amorphous oxide with a metal composition of In:Ga:Zn = 1:3:6, O atom (bonded to 1 Ga and 3 Zn; 2.85 Å from the defect) at interstitial H (charge -1; as H on metal; nearest metals Zn at 1.6 Å, Zn at 1.7 Å, Zn at 2.7 Å, Zn at 3.0 Å and Zn at 3.0 Å)
functional: r2SCAN
remark: not checked against measurements; a learned potential made the glass; usually not the lowest form at this charge; without the cell's charged background, about 0.2 eV higher per unit of positive charge; with the core hole its sign may differ
initial-state oxygen 1s core-electron binding energy minus its mean value in the film without defects: 0.30 eV
change in the atom's initial-state O 1s binding energy on introducing the defect: -0.10 eV

cubic BAs (F-43m), interstitial C atom (C_i), chemical potentials referenced to the elemental phases
functional: r2SCAN with HSE06 band edges
remark: a lower state may be missing; not checked against measurements
formation energy for EF in the middle of the band gap: 5.59 eV
preferred defect charge q with the electron chemical potential at mid-gap: 0.00 e

BBB(ads) → B2(ads) + B(ads) on the Mo(321) surface
functional: rev-vdW-DF2
remark: this method missed its lab check
forward activation barrier from the adsorbed reactant: 1.23 eV

Pd substituting for one Mo atom at a depth of 1.1 Å in Si-terminated tetragonal MoSi2(112)
functional: RPBE on rescaled rev-vdW-DF2 geometries
remark: the same calculation in rev-vdW-DF2 missed its lab check on pure metals; metastable, as a structure with a displaced host atom lies lower
E_sub (Pd replacing Mo, solid Pd and Mo as references): 0.83 eV
energy of segregation from the corresponding site 5.0 Å deep to this site (negative if favorable): -0.86 eV

AlMe2Cl adsorbed on hydroxylated wurtzite ZnO(0001), with 5.6 bridging OH per nm², molecular adsorbate, areal density 0.92 nm⁻²
functional: r2SCAN+rVV10
remark: the slab has an unscreened polarization field; at best metastable, as a reacted form is lower in r2SCAN+rVV10; a bond of the surface opens
distortion energy of the surface on adsorption: 1.08 eV
ΔE_def of the adsorbate: 0.97 eV
adsorbate-surface interaction energy relative to the deformed fragments: -5.24 eV
adsorption energy contribution from nonlocal vdW correlation: -0.37 eV

WO3 (P2_1/c), interstitial Ti atom (Ti_i)
functional: r2SCAN with HSE06 band edges + a hydrogenic model with r2SCAN's band mass
remark: a lower state may be missing; less sure for a partly filled d or f shell; the host's gap is unsure
transition level ε(+4/+3) measured from the VBM: 2.90 eV
transition level ε(+4/+3) measured down from the CBM: 0.20 eV
transition level ε(+3/+2) measured from the VBM: 3.00 eV
transition level ε(+3/+2) measured down from the CBM: 0.11 eV
transition level ε(+2/+1) measured from the VBM: 3.05 eV
transition level ε(+2/+1) measured down from the CBM: 0.05 eV

Pt(001)/P4mm-BaTiO3(001)/Pt(001) junction in short circuit, 17-cation-layer film, BaO termination, biaxial epitaxial strain of -2%, fcc-Pt strained to the film lattice, abrupt monodomain model
functional: r2SCAN+rVV10
remark: not checked against measurements
normalized out-of-plane polarization P/P_bulk in the middle of the film: 107 %

melt-quenched amorphous InGaZnO4 (quench rate 270 K/ps), In atom (bonded to 6 O at 2.11 to 2.45 Å), defect-free, melt-quenched sample 8
functional: LAK on r2SCAN geometries
remark: such values missed their lab check, which had only other elements; a learned potential made the glass
¹¹⁵In C_Q: -217 MHz

bare ruthenium (0001) substrate compared with a beta-Si3N4 (0001) substrate exposing 6.0 OH and 6.0 NH sites per nm², initial uptake of tricarbonyl(trimethylenemethane)ruthenium after the inhibitor aniline (100 Pa; a full layer wherever it stays), under 10 Pa of precursor
functional: transition-state theory on r2SCAN+rVV10 (no better than guessing on published processes)
remark: this method missed its lab check on sticking probabilities; first steps on ideal surfaces, not a film's selectivity; the limits are for a further step that takes 1 s or no time; the slab has a lower form; this approach missed its lab check on selectivity; uptake on Ru(0001) may be too high; uptake on hydroxylated Si3N4 may be too low
log₁₀ of uptake rate on Ru(0001) over hydroxylated Si3N4 (lower limit, 350 °C): 11.5
upper-bound log₁₀ uptake-rate ratio, Ru(0001)/hydroxylated Si3N4, at 350 °C: 13.9

the aqueous cleavage of the Ge-O bond of Ge(OH)3-OGe(OH)3 (a cluster model of GeO2) by HCl, 3 further explicit waters, etchant at 1 mol/L, its parts already together, associative path
functional: ωB97M-V/SMD//B3LYP-D4
remark: this method missed its lab check
relative electronic energy of the product complex (separated reactants set to zero): -62.0 kJ/mol

gas-phase reaction Al(OH)2 → Al(OH) + OH
functional: CCSD(T)//PBE0-D3(BJ)
remark: not checked against measurements
bond dissociation energy at 298 K (as an enthalpy): 329.1 kJ/mol

InN (P63mc), interstitial He at the I1 stacking fault on (0001), charge 0
functional: HSE06 on r2SCAN geometries
remark: not checked against measurements
segregation energy at the lowest-energy site in the fault (negative = bound): 0.372 eV
segregation energy at the lowest-energy site near the fault (negative = bound): -0.001 eV